DFT results

crystal & symmetry & case & functional & remark & result \\
\hline
pristine Ru(0001) & - & band of the rock of CH3 bonded to C (the 2nd highest in wavenumber of 5 such; 2 modes per cell) at the reacting site after the step SiH3(NiPr2) → SiH3* + NiPr2*, 1.0 nm² cell & rev-vdW-DF2 & such values missed their lab check in r2SCAN+rVV10; the product may have lower forms & harmonic band position averaged over modes with intensities as weights 1100 1/cm \\
a 6-layer stack of WSe2 in AbA BcB CaC AbA BcB AbA stacking & - & sites lettered from the bottom, anions in capitals & r²SCAN+rVV10 & not checked against measurements & layer 6 contribution to the VBM (layers counted from the bottom) 10 %; energy of the conduction band bottom at 0.56 of the Γ-to-K line with the top-side vacuum level set to zero -3.879 eV; share of the CBM partial charge density in layer 1 from the bottom 23 %; share of the CBM partial charge density in layer 2 from the bottom 38 %; share of the CBM partial charge density in layer 3 from the bottom 26 %; share of the CBM partial charge density in layer 4 from the bottom 10 % \\
α-cristobalite SiO2(101) with 4.9 single silanols per nm² & - & band of the umbrella of CH3 bonded to C (mixed with the wag of CH2 bonded to C and N; 3 modes per cell) at the reacting site after the step O-SiMe3* + SiH2(NEt2)2 → O-SiH2(NEt2)* + SiMe3(NEt2) (earlier: SiMe3(NMe2) binds at O-H and loses NMe2 as HNMe2), 1.6 nm² cell & rev-vdW-DF2 & not checked against measurements; the product may have lower forms & IR intensity per cell with the field normal to the surface 20 km/mol \\
interphase-boundary diffusion of Ta along coincidence-matched Mo(110)/Ti-terminated TiN(111) & - & matched at 14:13 surface cells, rotated by 0.8°, TiN strained by 0.2% and -2.7% & DFT-PBEsol & the same calculation in r2SCAN missed its lab check; an idealized interface & Q = E_f + E_m along [-111] (E_f = 0 if no defect must form) 4.34 eV; Q = E_f + E_m along [1-12] (E_f = 0 if no defect must form) 4.34 eV; minimum activation energy over directions, referenced to bulk diffusion 0.05 eV; Q_gb − Q_v + E_seg (minimum over directions, E_seg < 0 for segregation) 0.12 eV \\
beta-Si3N4 & P63/m & interstitial O next to interstitial O, net spin 1 μB at charge -1 and 0 μB at charge -2 & HISS & such values missed their lab check & FWHM at 0 K of the luminescence from electron capture by a centre of charge -1 0.61 eV; PL FWHM (0 K, hole capture, initial charge -2) 0.63 eV \\
zircon (ZrSiO4) & - & K atom occupying a Si lattice site & DD-RSH-CAM & the carriers may be the host's own; a charge may not be stable & charge-state transition level (+2/+3) referenced to the VBM 1.35 eV; charge-state transition level (+2/+3) under the CBM 6.65 eV \\
CO adsorbed on fluorinated hexagonal La2O3(0001), with 15.0 F per nm² & - & coverage 0.83 per nm², intact & ωB97M-V//r²SCAN+rVV10 & not checked against measurements; one of several forms of this termination; the surface is metastable, as it has a lower form & adsorbate binding energy E_b (more negative = stronger binding) -0.34 eV \\
m-zirconia & - & Cl–N complex (Cl_{O}–N_{O}), charge +3, spin 1/2, on the O site with 3 Zr at a mean 2.09 Å and the O site with 3 Zr at a mean 2.09 Å, about C1 symmetry, nucleus: Cl with 4 Zr at 2.45 to 2.97 Å and 3 O at 2.62 to 2.80 Å, part of the defect, 2.99 Å from the atom with the most spin & DD-PBE0 on HSE06 geometries & - & C_Q(³⁵Cl) 14.6 MHz; spin density integrated over the atom's Voronoi cell 0.006 electrons \\
CO2 adsorbed on a bare In0.5Ga0.5As(110) slab & - & coverage 0.69 per nm², intact & r²SCAN+rVV10 & the alloy is an ordered stand-in & d_min(O_ads···In_surf), nonbonded 2.81 Å; largest-magnitude change in C-O bond length on adsorption (signed) 0.006 Å \\
gas-phase reaction Ru(C6H6) + C6H5OH → RuH(OC6H5)(C6H6) & - & second reactant: a molecular model of a phenolic hydroxyl; surface modeled: an oxidised carbon mask, or a resist & ωB97X-D3(BJ) (ωB97X-V for some structures) & the new group bends back onto the metal, which a surface may not allow & change in zero-point energy on reaction 1.4 kJ/mol \\
3R-molybdenum disulfide & R3m & Gd atom occupying a Mo lattice site, with the pure elements as reservoirs & DFT-HSE06 & a hybrid suits this metal reservoir poorly; the guest's 4f shell is frozen; not checked against measurements & defect formation energy at mid-gap 0.83 eV; preferred defect charge q with the electron chemical potential at mid-gap -2 e; E_form at the VBM (q = -1) 1.51 eV; E_form at the VBM (q = -2) 2.13 eV; E_form at the VBM (q = -3) 3.25 eV \\
one Re atom on substrate-free monolayer 1H-MoSe2 with a Mo-centred vacancy complex that includes all six Se neighbours, three from each face & - & at the transition state for passing through & r²SCAN+rVV10 & - & energy required to deform the sheet 2.11 eV \\
the aqueous cleavage of the Si-Si bond of SiH2(SiH3)-SiH3 (a cluster model of silicon) by HF & - & 6 further explicit waters, etchant at 1 mol/L, associative path & r²SCAN-D4/SMD//B3LYP-D4 & this method missed its lab check; the change with temperature is unreliable & log10 of the reaction rate per bond in 1/s from the Eyring equation at 80 °C with 1 M etchant -4.1 \\
2H-WSe2 (P63/mmc) with Br on 1.56% of the Se sites (5.0×10²⁰ cm⁻³) & - & bulk layered crystal, periodic array of neutral dopants, at the undoped r2SCAN+rVV10 lattice, no spin-orbit coupling & r²SCAN on r²SCAN+rVV10 geometries & the same calculation in HSE06 missed its lab check & calculated doped-minus-undoped band gap difference using the host-like band edges -0.046 eV \\
hydroxylated m-HfO2(-111) (2.3 terminal OH and 2.3 μ-OH per nm²) & - & band of the skeletal bend at Mo bonded to Cl and four O (mixed with the skeletal bend at Hf bonded to seven O; one mode per cell) at the reacting site after the step O-H* + MoO2Cl2 → O-MoO2Cl* + HCl, 1.3 nm² cell & DFT-PBEsol & not checked against measurements; the product may have lower forms; less sure, as it couples to atoms that were held & IR intensity per cell with the field normal to the surface 0.9 km/mol \\
bare bixbyite Y2O3(111) & - & ligand transfer O* + SiF4 → O-SiF3* + F*, which hands F to a top Y atom (originally bonded to 5 O), 1.94 nm² cell & transition-state theory on ωB97M-V//r²SCAN+rVV10 & not checked against measurements; the barrier may be largely the molecule's release from another site; the ligand ends on another atom & log10 of the unimolecular rate constant in s⁻¹ at 150 °C, adsorbed state to transition state 9.4; log10 of the unimolecular rate constant in s⁻¹ at 250 °C, adsorbed state to transition state 10.2; log10 of the unimolecular rate constant in s⁻¹ at 350 °C, adsorbed state to transition state 10.7 \\